Simulation summary

formula; symmetry; case; theory; remark; result; expt.
ordered LiMgSb0.5As0.5; P4mm; -; PET-OMat-S (machine-learned potential); -; wavenumber of the lowest-lying optical phonon at the Brillouin zone centre (negative if imaginary) -95.07 1/cm; -
CdGeLi2S2Se2; P1; -; DFT-HSE06; -; theoretical lowest direct bandgap 3.189 eV; -
CoFeRhSi; F-43m; -; MACE-MPA-0 (machine-learned potential); -; enthalpy of formation -0.37 eV atom⁻¹; -
Ca2OS; R-3m; -; DFT (LDA); -; theoretical lowest direct bandgap 2.812 eV; -
GeLa2Rh; Amm2; -; optB88-vdW; -; "density of states within about 0.2 eV of the Fermi energy 0.914 states/eV per atom; Fermi-surface average of v_F 2.770 10⁵ m/s"; -
MoW4Zr; F-43m; -; PET-OMAD-S (machine-learned potential); -; "G_Hill 92.44 GPa; modulus of elasticity (Hill average) 246.1 GPa; second-order elastic constant C11 344.5 GPa; second-order elastic constant C12 191.5 GPa; second-order elastic constant C44 104.9 GPa; VRH Poisson's ratio 0.331"; -
ZnPbSn2P3Sb; P1; +1% biaxial strain in the (100) plane, other dimensions held; SOGGA11-X; -; theoretical energy band gap 1.79 eV; -
BaMg3Se4; Pm-3m; -; PET-OMAD-S (machine-learned potential); -; compression modulus 53 GPa; -
O3TiZn; R3c; on the lattice of ZnSnO3; DFT-HSE06; -; theoretical lowest direct bandgap 4.840 eV; unstrained O3TiZn (R-3): band gap 3.06 eV
Al2Cd; Fm-3m; -; vdW-DF; -; wavenumber of the lowest-lying optical phonon at the Brillouin zone centre (negative if imaginary) 155.2 1/cm; -
Ca4Cl5F3; Pm; -; DFT-r2SCAN; -; highest Γ-point phonon frequency of the simulation cell 360.1 1/cm; -
PdGa5; P-62m; -; DFT-HSE06; -; enthalpy of formation -0.15 eV atom⁻¹; -
Cu2Ge3O8; C2/m; -; PET-OMat-S (machine-learned potential); not the ground state; compression modulus 132 GPa; -
AuBiKRb; Ama2; -; DFT-HSE06; -; mean atomic volume 38.4 Å³/atom; -
KAgSO4; I-4; -; TASK; -; theoretical lowest direct bandgap 5.082 eV; -
CScTeY; P-6m2; -; DFT-PBEsol; -; "density of states within about 0.2 eV of the Fermi energy 0.273 states/eV per atom; G_Hill 58.18 GPa; modulus of elasticity (Hill average) 146.2 GPa; second-order elastic constant C11 159.8 GPa; second-order elastic constant C12 57.27 GPa; second-order elastic constant C13 72.07 GPa"; -
Co4NiPt; P6/mmm; at 6 GPa; r2SCAN+rVV10; -; magnetization M 1.50 μB/atom; -
B3P2N; P3m1; -; HSEsol; -; theoretical lowest direct bandgap 1.932 eV; -
MoSe2Te2V; P3m1; -; rVV10; -; "density of states within about 0.2 eV of the Fermi energy 0.213 states/eV per atom; spin polarization around the Fermi energy -65.76 %; G_Hill 22.56 GPa; modulus of elasticity (Hill average) 57.39 GPa; second-order elastic constant C11 121.1 GPa; second-order elastic constant C12 35.88 GPa"; -
CdCoMg2Zn2; C2/m; -; DFT-PBEsol; -; compression modulus 85 GPa; -
In2S; P-3m1; -; r2SCAN+D3(BJ); -; mean atomic volume 24.9 Å³/atom; -
GaInS2Te2Zn; P1; -; PBE0; -; theoretical energy band gap 2.59 eV; -
GaIn2P2Sb; P3m1; -; DFT-PBEsol; without LO-TO splitting; highest optical phonon frequency at Γ 319 1/cm; -
BaCd2Cs2Se4; C2/m; +3.6% uniaxial strain along [100]; DD-RSH-CAM; -; theoretical energy band gap 3.10 eV; -
Sn2ScSbS5; R3m; -; SOGGA; doubtful: it includes the strain energy of another functional's geometry; enthalpy of formation -0.72 eV atom⁻¹; -
ClH2MgRb; P4/mmm; -; PET-MAD-S 1.6 (machine-learned potential); -; mean atomic volume 18.7 Å³/atom; -
AgBr5ISr; P1; -; DFT-PBEsol; -; "density of states within about 0.4 eV of the Fermi energy 0.319 states/eV per atom; G_Hill 4.29 GPa; modulus of elasticity (Hill average) 11.33 GPa; highest Γ-point phonon frequency of the simulation cell 208.3 1/cm; mixing enthalpy with respect to P-1 SrAgBr6 and P-1 SrAgI6 20.42 meV per atom; VRH Poisson's ratio 0.319"; -
Sr2N2Cl; C2/c; -; MACE-MPA-0 (machine-learned potential); -; mean atomic volume 20.8 Å³/atom; -
CaF6InV; P312; -; DFT-PBEsol; -; maximum atom-resolved spin moment 1.621 μB; -
HfPt3Zn3Zr2; Amm2; -; DFT (LDA); doubtful: it includes the strain energy of another functional's geometry; enthalpy of formation -0.81 eV atom⁻¹; -
Al5PtTi2; Cmmm; -; EAM (force field); -; compression modulus 101 GPa; -
Al2B6Ga; R-3m; -; DFT-r2SCAN; -; density of states within about 0.2 eV of the Fermi energy 0.118 states/eV per atom; -